With r2SCAN, we obtain for Ca₂Pt₉B₄ (No. 164) an atomic volume of 15.6 Å3/atom.
Calculations on Y₂RhAs (No. 63) with PBE yield an atomic volume of 23.3 Å3/atom.
Calculations on LiTaO3 (R-3c) with r2SCAN yield a mass per unit volume of 7.39 g/cm3, a signed distance to the hull of all other phases (positive above) of 17 meV atom⁻¹ and an atomisation energy per atom of 6.54 eV atom⁻¹. In experiments on LiTaO3 (R3c), the density is 7.35 g/cm³ (powder, 293 K).
With HSE06, we obtain for InI (No. 225) a theoretical energy band gap of 1.73 eV.